Calculated properties

compound; space group; system; theory; result
AlIn3Sb2Bi2; Fmm2; -2% uniaxial strain along [010]; DFT-PBE; "longest distance from Al to its first shell of neighbours 2.953 Å; mean transverse strain 0.957 %"
GaAlAsSb; Pmm2; -2% biaxial strain in the (001) plane; DFT-PBE; "longest distance from Al to its first shell of neighbours 2.644 Å; strain normal to the (001) plane 1.774 %"
Al4Cu; Ccce; at 5 GPa; DFT-PBEsol; "longest distance from Al to its first shell of neighbours 2.995 Å; change in volume -5.314 %"
AlInN2; Cm; -2.25% uniaxial strain along [010]; DFT-PBEsol; "longest distance from Al to its first shell of neighbours 1.960 Å; mean transverse strain 0.612 %"
Al4AsSb3; Cm; -1.5% biaxial strain in the (010) plane; DFT-PBEsol; "longest distance from Al to its first shell of neighbours 2.669 Å; strain normal to the (010) plane 1.053 %"
Al2CuAgNi2; Amm2; +1.2% biaxial strain in the (001) plane; DFT-PBEsol; "longest distance from Al to its first shell of neighbours 3.153 Å; strain normal to the (001) plane -0.607 %"
Al3GaSc2N6; Cm; +2% uniaxial strain along [001]; DFT-PBEsol; "longest distance from Al to its first shell of neighbours 1.987 Å; mean transverse strain -0.576 %"
Al2GaScN4; Pm; +4.5% biaxial strain in the (010) plane; DFT-PBEsol; "longest distance from Al to its first shell of neighbours 2.015 Å; strain normal to the (010) plane -2.596 %"
Al3InP2As2; Pmm2; -; DFT-PBEsol; longest distance from Al to its first shell of neighbours 2.457 Å
AlYO3; Imma; -2.25% uniaxial strain along [100]; DFT (r2SCAN); "longest distance from Al to its first shell of neighbours 1.919 Å; mean transverse strain 0.481 %"
GaAlIn3As5; Cm; -0.5% uniaxial strain along [010]; DFT-PBEsol; "longest distance from Al to its first shell of neighbours 2.479 Å; mean transverse strain 0.134 %"
InAlLa2GeSi; Imm2; -1.5% uniaxial strain along [100]; DFT-PBEsol; "longest distance from Al to its first shell of neighbours 2.442 Å; mean transverse strain 0.486 %"
RhCuAl4; Cmmm; at 5 GPa; DFT (r2SCAN); "longest distance from Al to its first shell of neighbours 2.955 Å; change in volume -3.830 %"
Ti2GaAl; Cmmm; +0.75% uniaxial strain along [010]; DFT-PBE; "longest distance from Al to its first shell of neighbours 2.842 Å; mean transverse strain -0.243 %"
Al8AgCuNi2Pt4; Imm2; +1% biaxial strain in the (001) plane; DFT-PBE; "longest distance from Al to its first shell of neighbours 3.271 Å; strain normal to the (001) plane -1.556 %"
AuAlCl4; C2/m; at 2 GPa; PBE+D3(BJ); "longest distance from Al to its first shell of neighbours 2.349 Å; change in volume -9.117 %"
Ga2AlAs3; Imm2; -; DFT (r2SCAN); longest distance from Al to its first shell of neighbours 2.457 Å
AlGaAs2; Cm; +0.8% biaxial strain in the (100) plane; DFT-PBEsol; "longest distance from Al to its first shell of neighbours 2.471 Å; strain normal to the (100) plane -0.361 %"
Al2Ga2InYP6; Cm; -0.8% biaxial strain in the (010) plane; DFT-PBEsol; "longest distance from Al to its first shell of neighbours 2.455 Å; strain normal to the (010) plane 0.621 %"
Ag3Al5; Amm2; +0.75% uniaxial strain along [001]; DFT-PBEsol; "longest distance from Al to its first shell of neighbours 2.888 Å; mean transverse strain -0.287 %"
AlNi3Fe3Sb; Amm2; +1.5% biaxial strain in the (001) plane; DFT-PBEsol; "longest distance from Al to its first shell of neighbours 2.636 Å; strain normal to the (001) plane -1.202 %"
beta-AlGaO3; -; +2.4% biaxial strain in the (010) plane; DFT-PBE; "longest distance from Al to its first shell of neighbours 2.041 Å; strain normal to the (010) plane -1.031 %"
Al4NiPt2Co; Amm2; +1.5% biaxial strain in the (001) plane; DFT-PBEsol; "longest distance from Al to its first shell of neighbours 3.129 Å; strain normal to the (001) plane -1.653 %"
Sc2YAl3O9; Cmmm; at 6 GPa; DFT-PBE; "longest distance from Al to its first shell of neighbours 1.845 Å; change in volume -3.076 %"